Simulation summary

Calculations on Ge1 Sc1 Se1 [P4/nmm, no. 129] with DFT-r2SCAN yield a formation energy of -1.2 eV/atom.

With DFT-r2SCAN, we obtain for La23Se32 [P1] a volume of 27 Å³/atom.

With DFT-r2SCAN, we obtain for Ga1 Rh2 W7 [P4/mmm, no. 123] a density of 16.94 g/cm³, an energy above competing phases of 122 meV/atom, a cohesive energy of 7.01 eV/atom and a states at Fermi level of 0.53 per eV per atom.

With DFT-HSE06, we obtain for TlAgCd2Se4 [Pmn21] a theoretical band gap of 0.7 eV.

With r2SCAN+rVV10, we obtain for the (120) facet of Mg3 O8 V2 [Cmce, no. 64] a surface energy of 1.3 J/m2.

With r2SCAN+rVV10, we obtain for ordered MgSe0.75S0.25 [Pm-3m, no. 221] a density of 3.88 g/cm³, an energy above competing phases of 16 meV/atom and a cohesive energy of 3.82 eV/atom.

Calculations on the (10-14) facet of As4 Cu4 S3 Se1 Si4 [R3m, no. 160] with DFT-r2SCAN (remark: may be polar) yield a surface energy of 0.7 J/m2.

Calculations on F35 Li6 Nb5 O1 W1 [P1, no. 1] with r2SCAN+rVV10 yield a formation energy of -3.3 eV/atom.

Calculations on the (1-11) facet of Ba7 I1 K1 O16 Te1 V4 [P1, no. 1] with DFT-r2SCAN yield a surface energy of 0.5 J/m2.

With DFT-r2SCAN, we obtain for I2 Mn10 Pd33 Rh1 [Amm2, no. 38] a density of 10.08 g/cm³, an energy above competing phases of 32 meV/atom, a cohesive energy of 4.13 eV/atom and a states at Fermi level of 0.78 per eV per atom.

Calculations on an interstitial silver atom (Ag_i) in F7 Ga1 Pb1 [Imma, no. 74] with DFT-r2SCAN (remark: may include the filling of a band) yield a binding energy of one added Ag atom of 0.06 eV.

With DFT-HSE06, we obtain for Ge2 Na1 O5 Rb1 [P21, no. 4] a net magnetic moment of 0.0 μB/atom.

Calculations on B2 Bi1 Ga1 Hf2 [Imm2, no. 44] with DFT-PBEsol yield a net magnetic moment of 0.0 μB/atom.

Calculations on the (20-21) facet of F6 S1 [P-3m1, no. 164] with r2SCAN+rVV10 yield a surface energy of 0.1 J/m2.

Calculations on O4 Sc1 V2 [P31, no. 144] with DFT-r2SCAN yield a formation energy of -2.9 eV/atom.

With DFT-r2SCAN, we obtain for the (110) facet of Rh1 Ru1 Y2 [Fm-3m, no. 225] an adsorption energy of whole CH4 in r2SCAN of -0.12 eV.

Calculations on the (011) surface of KLu2CuS4 [Cmcm] with DFT-r2SCAN yield a surface energy of 0.7 J/m2.

With DFT-r2SCAN, we obtain for the (001) facet of S4 Se4 Tl1 V4 [Cm, no. 8] (alternative termination) a surface energy of 0.1 J/m2.

Calculations on Au2 Ir2 Pa1 Rh1 [C2/m, no. 12] with DFT (LDA) yield a shear modulus of 74 GPa and a Young's modulus of 202 GPa.

With DD-RSH-CAM with spin-orbit coupling, we obtain for W3TeS5 [Cm] a theoretical band gap of 1.0 eV.

With DFT-r2SCAN, we obtain for As1 Li4 Sb3 Sr4 [P63/mmc, no. 194] a density of 4.17 g/cm³, an energy above competing phases of 17 meV/atom and a cohesive energy of 3.14 eV/atom.

Calculations on Al3 Cu2 Pd1 Rh1 Zn1 [R3m, no. 160] with DFT-r2SCAN yield a net magnetic moment of 0.0 μB/atom.

Calculations on Hg5 K9 Te5 Tl1 [P1, no. 1] with G0W0 with spin-orbit coupling yield a theoretical band gap of 1.9 eV.

Calculations on GeSb2O6 [P312] with r2SCAN+rVV10 yield a density of 6.21 g/cm³, an energy above competing phases of 100 meV/atom and a cohesive energy of 4.55 eV/atom.